{"compound": "MoNi7", "space_group": "Fm-3m", "system": "-1.5% biaxial strain in the (001) plane", "method": "DFT-r2SCAN", "net magnetic moment [μB/atom]": 0.27}